DFT results

Compound & Space group & Case & Method & Remark & Result \\
\hline
monoclinic (P21/c) ZrO2 with Gd on 12.5% of the cation sites and compensating vacancies on 3.12% of the O sites & - & clamped to the polar phase's (001) plane at 0% biaxial strain, in its own lowest orientation, one quasi-random Zr28Gd4O62 cell & r2SCAN+rVV10 & - & mass density 6.075 g/cm^3; effective polar vibrational mode frequency 336 cm^-1 \\
a free-standing (001) film of 2 cation layers cut from polar orthorhombic (Pca21) Hf0.5Zr0.5O2 & - & polar axis c, Hf and Zr in alternate planes, bare, faces named by its polarization as cut & HSE06 on r2SCAN+rVV10 geometries & not checked against measurements & E(parent bulk) − E(monoclinic P21/c bulk) 67.1 meV per cation \\
second transition state in the aqueous cleavage of the Si-O bond of SiF3-OSiH3 (a cluster model of SiO2) by HF with acetic acid & - & 3 further explicit waters, etchant at 1 mol/L, its parts already together, associative path; at this point: Si-O forms and 2 H transfers & ωB97M-V/SMD//B3LYP-D4 & - & WBI of the Si–O bond to the leaving group 0.55; q$_{IAO}$(central Si) 2.00 e; partial charge on the leaving oxygen from intrinsic atomic orbital analysis -0.98 e; WBI of the forming Si–O bond 0.22 \\
3C-SiC:Ga (F-43m, [Ga] = 1.8×10²¹ cm⁻³, 3.7% of Si sites) & - & neutral dopants in a periodic supercell, undoped r2SCAN lattice parameters & r2SCAN & not checked against measurements & SOC correction to E$_V$ − E$_F$ in a rigid-band model of the pristine host at equal hole density 0.005 eV \\
polar orthorhombic (Pca21) HfO2 with In on 3.12% of the cation sites and Ta on 3.12% of the cation sites & - & stress-free, one quasi-random Hf30InTaO64 cell, single domain, axis 1 the long one and 3 along the polarization as counted from fluorite & LDA & not checked against measurements & C44 95 GPa; C55 100 GPa; C66 142 GPa \\
stack of α-In2Se3 (fourfold side down), α-In2Se3 (fourfold side up) and α-In2Se3 (fourfold side down) (bottom to top) in AbBcA BcAaB AbBcA stacking & - & stacking listed bottom to top, anions in uppercase & rev-vdW-DF2 with spin-orbit coupling & not checked against measurements & layer-projected weight of the conduction band minimum (CBM) on layer 2 from the bottom 41 %; layer-projected weight of the conduction band minimum (CBM) on layer 3 from the bottom 37 % \\
Ir_6/RuO$_2$(110) (clean surface) & - & lowest-energy structure found, unreacted with the surface & r2SCAN+rVV10 & this method missed its lab check; the slab's magnetism may be an artefact & energy per metal atom referenced to the bulk phase of the metal 1.76 eV; E$_b$ = (E$_{slab}$ + n E$_{atom}$ − E$_{cluster}$/slab)/n 5.82 eV; dissociation energy into adsorbed 3-atom and 3-atom clusters 4.13 eV \\
formation of the HfF⁺/H⁻ ion pair in electron collisions with free HfHF molecules & - & - & r2SCAN-D4//ωB97X-D3(BJ) & not checked against measurements & reaction threshold energy from thermochemistry at 0 K 9.15 eV \\
β-Si$_3$N$_4$(10-10) with 4.5 NH$_2$/nm² and 4.5 NH/nm² & - & band of the antisymmetric N-H stretch of hydrogen-bonded NH2 bonded to Si (6 modes per cell), in-plane cell area of 1.3 nm² & rev-vdW-DF2 & not checked against measurements & per-cell infrared absorption intensity for light polarized normal to the surface 0.4 km/mol \\
glassy SiO$_2$ & - & reaction Si-O + HBr → Si-Br + H-O of one molecule with one Si-O bond, attack on the Si of an SiO4 unit at one 1.63 Å bond chosen for a low saddle point, leaving O shared by 2 Si with a bridging angle of 122° & r2SCAN+rVV10 & barely checked against measurements; a learned potential made the glass; probably about 0.2 eV too low, to judge by coupled cluster on molecules & reaction barrier measured from the free molecule and the empty glass 0.72 eV; energy barrier relative to the most stable pre-reaction complex at the bond 1.22 eV \\
clean (111) surface of iridium & - & surface Ir atom (bonded to 9 Ir, and to S of the adsorbate; 0.3 Å above the adsorbate-free surface's top heavy atom) beside reacted SF6 (split into F3S (on Ir) and 3 × F (on Ir)), adsorbed at an areal density of 0.98/nm² & r2SCAN ΔSCF on r2SCAN+rVV10 geometries & its lab check passed, but had no case like this; other products may be lower & binding energy E$_b$ of the iridium 4f7/2 level with respect to the Fermi energy after calibration to one experimental line 61.12 eV; XPS chemical shift of Ir 4f7/2 from the substrate component 0.31 eV; initial-state Ir 4f7/2 chemical shift referenced to the substrate signal 0.06 eV; final-state component of the Ir 4f7/2 CLS (referenced to the substrate line) 0.25 eV \\
ZrSi$_2$ & Cmcm, no. 63 & 0.2 atomic percent excess zirconium & r2SCAN + dilute-defect thermodynamics & this method missed its lab check on diffusion in compounds & effective activation energy for Si vacancy-mediated diffusion along the a axis at 300 °C (formation + migration) 1.37 eV; Q$_{eff}$ (E$_f$ + E$_m$) for diffusion via Si interstitials, ∥ a, 300 °C 4.84 eV \\
the aqueous cleavage of the Si-Cl bond of Si(SiH3)3-Cl (a cluster model of silicon after a halogen's etch) by F⁻ & - & 1 further explicit water, etchant at 1 mol/L, associative path & ωB97M-V/SMD//B3LYP-D4 & this method missed its lab check; with so few waters the separated reactants lie too high, so the etchant seems too reactive & Gibbs free energy of association of the separated reactants into the reactant complex at 25 °C 18.7 kJ mol⁻¹; ΔG(INT) vs. separated reactants (adduct, 25 °C) -67.3 kJ mol⁻¹; Gibbs free energy of the product complex relative to the separated reactants at 25 °C -72.7 kJ mol⁻¹ \\
aqueous-phase Si–O bond scission in the SiO$_2$ model cluster Si(OH)$_3$-OSiH$_3$ by H2O with the assistance of H$_2$PO$_4$⁻ & - & 3 extra explicit H2O, [etchant] = 1 M, associative alternative to the lowest pathway found & ωB97M-V/C-PCM//B3LYP-D4 & this method missed its lab check & largest free energy barrier at 25 °C measured from the reactants or any preceding minimum 65.0 kJ mol⁻¹ \\
amorphous Si$_{42}$C$_{10}$O$_{64}$ cell representing H-free SiOC with 9 at.% C & - & reaction Si-O + H2 → Si-H + H-O of one molecule with one Si-O bond, attack at the Si of one SiO4 unit, 1.63 Å bond taken as typical, leaving O shared by 2 Si with a bridging angle of 134° & transition-state theory on r2SCAN+rVV10 & not checked against measurements; the glass is a bond-switching model; may be several orders of magnitude too high; no tunnelling or back reaction & log₁₀ k (k in s⁻¹, from the reactant complex, 25 °C) -30.3; log10 per-bond rate (s⁻¹, equilibrated with 1 bar of gas, 25 °C) -38.5 \\
Ta$_4$N$_5$ & I4/m, no. 87 & - & r2SCAN & - & mean net atomic charge of Ta from Bader (QTAIM) analysis 2.19 e; mean net atomic charge of N from Bader (QTAIM) analysis -1.75 e \\
single Cu adatom on graphene under 3% of biaxial tension & - & - & rev-vdW-DF2 & the same calculation in r2SCAN+rVV10 missed its lab check on barriers & ΔE$_{hop}$, easy direction 0.003 eV \\
amorphous InGaZnO$_4$ surface with an OH density of 6.9 nm⁻² & - & reaction HfCl4 → HfCl3* + Cl*, A = 1.16 nm² per cell & ωB97M-V//r2SCAN+rVV10 & r2SCAN+rVV10 missed its lab check on barriers; a lower path may exist; an unconfirmed saddle; one patch of a glass that a learned potential made; other bonds change too; the slab has a lower form & apparent barrier (transition state vs. separated reactants) -1.94 eV \\
gaseous WOCl4(NCMe) & - & name: (acetonitrile)tetrachlorooxotungsten & binary-encounter-Bethe (BEB) theory on Hartree-Fock orbitals with an ωB97M-V threshold & not checked against measurements; Hartree-Fock's electronic state may differ from DFT's & maximum total EI cross section 22.7 Å²; electron energy at the ionization cross section maximum 77 eV \\
one boron atom incorporated on the nickel sublattice of NiSi at 4.0 Å below the Ni/Si-terminated (111) face & - & lattice constants ordered b < a < c & BEEF-vdW on rescaled rev-vdW-DF2 geometries & the same calculation in rev-vdW-DF2 missed its lab check on pure metals & E$_f$(B_Ni) vs. BH$_3$(g) − 3/2 H$_2$(g) and FM solid Ni 1.66 eV \\
2H-WSe$_2$ & P6$_3$/mmc, no. 194 & Bi incorporated on the Se sublattice, atoms exchanged with reservoirs of the pure elements & r2SCAN+rVV10 with HSE06 band edges & not checked against measurements & formation energy with the Fermi level at midgap 2.28 eV; lowest-formation-energy charge state at midgap -1 e \\
amorphous GaZnO_x (Ga/Zn = 5/1) & - & O atom (bonded to 1 Ga and 2 Zn; 3.20 Å from the defect) at interstitial H (charge +1; as a hydroxyl; nearest metals Zn at 2.4 Å, Ga at 2.6 Å, Ga at 2.6 Å, Zn at 2.8 Å and Zn at 2.8 Å) & LAK on r2SCAN geometries & such values missed their lab check; a learned potential made the glass & ¹⁷O quadrupolar coupling constant C_Q 4.93 MHz \\
Si(OEt)4 adsorbed on bare monoclinic HfO2(-111) & - & not dissociated, surface concentration 0.76E14 cm-2 & r2SCAN+rVV10 & - & surface distortion energy 0.61 eV; deformation energy of the adsorbate 2.75 eV; interaction energy of adsorbate and substrate frozen in their adsorbed geometries -6.72 eV; adsorption energy contribution from nonlocal vdW correlation -0.95 eV \\
vapor-phase elimination of atomic Cl from CCl$_4$ to give CCl$_3$ & - & - & B2GP-PLYP-D3(BJ)//ωB97X-D3(BJ) & not checked against measurements & ΔE$_{diss}$(0 K) 2.80 eV \\